DFT results

compound	space group	case	theory	remark	result
amorphous Ga-Zn oxide (Ga:Zn = 5:1)	-	Ga atom (with a share of the trapped electrons; neighbours O at 1.86, 1.87 and 1.94 Å; nearest metal Ga at 2.41 Å; 3.94 Å from the defect) at interstitial H (charge -1; as a hydroxyl; nearest metals Ga at 2.4 Å, Ga at 2.5 Å, Ga at 2.6 Å, Ga at 3.1 Å and Ga at 3.2 Å)	r²SCAN ΔSCF	not checked against measurements; a learned potential made the glass; metals trap two of the electrons; includes a lasting rearrangement of the glass; without the cell's charged background, about 0.2 eV higher per unit of positive charge	core-level Ga 2p binding-energy shift (relative to its element's mean in the defect-free film) -0.32 eV
amorphous phase of In-Ga-Zn-O with 3:2:1 cation stoichiometry	-	Ga atom (with a share of the trapped electrons; neighbours O at 1.85, 1.88 and 1.98 Å; nearest metal In at 2.88 Å; 1.82 Å from the defect) at an O vacancy (charge 0; the missing O was bonded to 1 In and 2 Ga; nearest metals In at 1.7 Å, Ga at 1.8 Å, Ga at 2.6 Å, Ga at 3.1 Å and In at 3.8 Å)	r²SCAN ΔSCF	not checked against measurements; a learned potential made the glass	core-level Ga 2p binding-energy shift (relative to its element's mean in the defect-free film) -0.45 eV
monoclinic ZrO2	P21/c	Ga on Zr's site next to Nb on Zr's site, charge 0, atom: Ga with 6 O at 1.92 to 2.21 Å, part of the defect	PBEsol ΔSCF on r²SCAN geometries	such values missed their lab check, which had only other elements	core-level Ga 2p binding-energy shift (relative to Ga on Zr's site at charge -1) 0.13 eV
a-Ga2O3	-	Ga atom (neighbours O at 1.83, 1.83 and 1.94 Å; H at 1.58 Å; nearest metal Ga at 3.05 Å; 1.58 Å from the defect) at an O vacancy holding one H (charge +1; as H on metal; the missing O was bonded to 3 Ga; nearest metals Ga at 1.9 Å, Ga at 2.2 Å, Ga at 2.6 Å, Ga at 2.7 Å and Ga at 2.9 Å)	r²SCAN ΔSCF	not checked against measurements; a learned potential made the glass; without the cell's charged background, about 0.2 eV higher per unit of positive charge	core-level Ga 2p binding-energy shift (relative to its element's mean in the defect-free film) -0.22 eV
amorphous Ga-Zn oxide (Ga:Zn = 2:1)	-	Ga atom (neighbours O at 1.86, 1.87 and 1.98 Å; H at 1.54 Å; nearest metal Ga at 2.83 Å; 1.54 Å from the defect) at interstitial H (charge -1; as H on metal; nearest metals Ga at 1.5 Å, Ga at 3.3 Å, Zn at 3.3 Å, Ga at 3.3 Å and Ga at 3.4 Å)	HSE06 ΔSCF on r²SCAN geometries	not checked against measurements; a learned potential made the glass; usually not the lowest form at this charge; includes a lasting rearrangement of the glass; without the cell's charged background, about 0.2 eV higher per unit of positive charge	core-level Ga 2p binding-energy shift (relative to its element's mean in the defect-free film) -0.04 eV
amorphous phase of In-Ga-Zn-O with 1:4:1 cation stoichiometry	-	Ga atom (neighbours O at 1.89, 1.91, 1.99 and 2.06 Å; H at 1.58 Å; nearest metal In at 2.99 Å; 1.58 Å from the defect) at an O vacancy holding one H (charge -1; as H on metal; the missing O was bonded to 2 Ga; nearest metals Ga at 1.9 Å, Ga at 2.3 Å, Zn at 2.6 Å, Ga at 2.9 Å and Zn at 3.0 Å)	LAK ΔSCF on r²SCAN geometries	not checked against measurements; a learned potential made the glass; metals trap two of the electrons, and in HSE06 such forms are almost never as stable as charge +1; without the cell's charged background, about 0.2 eV higher per unit of positive charge	core-level Ga 2p binding-energy shift (relative to its element's mean in the defect-free film) -0.14 eV
a-SiO2-coated a-InGaZnO4 (model structure 2)	-	Ga atom (bonded to 3 O at 1.78 to 1.83 Å and 1 Cl at 2.26 Å; bonded to the added Cl; 6.3 Å into the amorphous InGaZnO4 from the interface) at an O vacancy with added Cl (charge +1; 6.4 Å into the amorphous InGaZnO4 from the interface) in a stack	PBEsol ΔSCF on HSE06 geometries	atoms' shifts narrowly missed their lab check; one small model of the interface; includes a wider rearrangement of the stack	core-level Ga 2p binding-energy shift (relative to the mean line inside the amorphous InGaZnO4 without the defect) 0.22 eV; initial-state part of the Ga 2p shift (relative to the mean line inside the amorphous InGaZnO4 without the defect) 0.43 eV; final-state (screening) part of the Ga 2p shift (relative to the mean line inside the amorphous InGaZnO4 without the defect) -0.21 eV
Si3N4 on the polar planes of Al0.25Ga0.75N	-	Ga atom (bonded to 4 N at 1.93 to 1.95 Å; 3.0 Å from the defect's centre; 3.3 Å into the Al0.25Ga0.75N from the interface at the metal face (0001) of Al0.25Ga0.75N) at interstitial H (charge +1; 1.4 Å into the Al0.25Ga0.75N from the interface at the metal face (0001) of Al0.25Ga0.75N) in a stack	r²SCAN ΔSCF on HSE06 geometries	atoms' shifts narrowly missed their lab check; one small model of the interface	core-level Ga 2p binding-energy shift (relative to the same atom without the defect) 0.39 eV
amorphous phase of In-Ga-Zn-O with 1:2:1 cation stoichiometry	-	metal with a share of the trapped electrons at interstitial H (charge -1; with two electrons trapped on metals)	LAK ΔSCF on r²SCAN geometries	not checked against measurements; a learned potential made the glass; without the cell's charged background, about 0.2 eV higher per unit of positive charge; some sites may ionize in a larger cell; most sites include a lasting rearrangement of the glass; most sites are probably less stable than at charge +1	core-level Ga 2p binding-energy shift (relative to its element's mean in the defect-free film, mean over 17 sites where that is Ga) -0.50 eV; core-level Ga 2p binding-energy shift (relative to its element's mean in the defect-free film, lowest of 17 sites where that is Ga) -1.23 eV; core-level Ga 2p binding-energy shift (relative to its element's mean in the defect-free film, highest of 17 sites where that is Ga) 0.03 eV; core-level In 3d binding-energy shift (relative to its element's mean in the defect-free film, mean over 27 sites where that is In) -0.41 eV; core-level In 3d binding-energy shift (relative to its element's mean in the defect-free film, lowest of 27 sites where that is In) -0.93 eV; core-level In 3d binding-energy shift (relative to its element's mean in the defect-free film, highest of 27 sites where that is In) 0.38 eV
Al2O3 on the Ga-terminated (001) face of GaSb	-	Ga atom (bonded to 4 Sb at 2.63 to 2.67 Å; 6.7 Å into the GaSb from the interface) in a stack	HSE06 ΔSCF	atoms' shifts narrowly missed their lab check; one small model of the interface	core-level Ga 2p binding-energy shift (relative to the mean line inside the GaSb) 0.02 eV
amorphous In-Ga oxide (In:Ga = 1:5)	-	metal atom (of those within 4 Å) whose 1s level changes most at interstitial H (charge +1)	LAK ΔSCF on r²SCAN geometries	not checked against measurements; a learned potential made the glass; without the cell's charged background, about 0.2 eV higher per unit of positive charge; some sites include a lasting rearrangement of the glass	core-level Ga 2p binding-energy shift (relative to its element's mean in the defect-free film, mean over 24 sites where that is Ga) 0.17 eV; core-level Ga 2p binding-energy shift (relative to its element's mean in the defect-free film, lowest of 24 sites where that is Ga) -0.29 eV; core-level Ga 2p binding-energy shift (relative to its element's mean in the defect-free film, highest of 24 sites where that is Ga) 0.92 eV; core-level Ga 2p binding-energy shift (relative to its element's mean in the defect-free film, mean over the 16 sites where it's bonded to 4 O) 0.17 eV; core-level Ga 2p binding-energy shift (relative to its element's mean in the defect-free film, mean over the 6 sites where it's bonded to 5 O) 0.18 eV; core-level In 3d binding-energy shift (relative to its element's mean in the defect-free film, mean over 8 sites where that is In) -0.05 eV
amorphous In-Ga-Zn oxide (In:Ga:Zn = 1:3:2)	-	Ga atom (neighbours O at 1.80, 1.81, 1.85 and 1.91 Å; nearest metal Ga at 2.85 Å; 2.44 Å from the defect) at interstitial H (charge +1; as a hydroxyl; nearest metals Ga at 2.4 Å, Ga at 2.5 Å, Ga at 2.5 Å, Zn at 2.6 Å and In at 3.1 Å)	r²SCAN ΔSCF	not checked against measurements; a learned potential made the glass; without the cell's charged background, about 0.2 eV higher per unit of positive charge	core-level Ga 2p binding-energy shift (relative to its element's mean in the defect-free film) 0.33 eV
amorphous In-Ga-Zn oxide (In:Ga:Zn = 2:3:1)	-	Ga atom (with a share of the trapped electrons; neighbours O at 1.82, 1.87 and 1.99 Å; nearest metal In at 2.71 Å; 1.54 Å from the defect) at an O vacancy (charge 0; the missing O was bonded to 2 In and 1 Ga; nearest metals Ga at 1.5 Å, In at 1.7 Å, In at 2.5 Å, Ga at 2.8 Å and Zn at 3.1 Å)	r²SCAN ΔSCF	not checked against measurements; a learned potential made the glass	core-level Ga 2p binding-energy shift (relative to its element's mean in the defect-free film) -0.15 eV
non-crystalline In-Ga oxide of metal composition In:Ga = 1:2	-	Ga atom (neighbours O at 1.78, 1.82 and 1.88 Å; H at 1.67 Å; nearest metal Ga at 2.93 Å; 1.67 Å from the defect) at an O vacancy holding one H (charge +1; as H on metal; the missing O was bonded to 2 Ga; nearest metals Ga at 1.8 Å, Ga at 2.0 Å, Ga at 2.7 Å, In at 3.3 Å and In at 3.6 Å)	LAK ΔSCF on r²SCAN geometries	not checked against measurements; a learned potential made the glass; without the cell's charged background, about 0.2 eV higher per unit of positive charge	core-level Ga 2p binding-energy shift (relative to its element's mean in the defect-free film) 0.44 eV
amorphous Ga-Zn oxide (Ga:Zn = 1:2)	-	Ga atom (neighbours O at 1.84, 1.86 and 1.87 Å; H at 1.66 Å; nearest metal Zn at 2.71 Å; 1.66 Å from the defect) at an O vacancy holding one H (charge +1; as H on metal; the missing O was bonded to 1 Ga and 2 Zn; nearest metals Ga at 1.7 Å, Zn at 1.9 Å, Zn at 3.3 Å, Zn at 3.3 Å and Ga at 3.3 Å)	HSE06 ΔSCF on r²SCAN geometries	not checked against measurements; a learned potential made the glass; without the cell's charged background, about 0.2 eV higher per unit of positive charge	core-level Ga 2p binding-energy shift (relative to its element's mean in the defect-free film) 0.70 eV
amorphous phase of In-Ga-Zn-O with 10:1:1 cation stoichiometry	-	Ga atom (neighbours O at 1.83, 1.85 and 1.87 Å; H at 1.64 Å; nearest metal Ga at 2.98 Å; 1.64 Å from the defect) at an O vacancy holding two H (charge +2; as one H on metal and a hydroxyl; the missing O was bonded to 2 Ga and 1 Zn; nearest metals Ga at 1.8 Å, Zn at 1.9 Å, Ga at 2.8 Å, Ga at 3.2 Å and In at 3.5 Å)	HSE06 ΔSCF on r²SCAN geometries	not checked against measurements; a learned potential made the glass; without the cell's charged background, about 0.2 eV higher per unit of positive charge	core-level Ga 2p binding-energy shift (relative to its element's mean in the defect-free film) 0.05 eV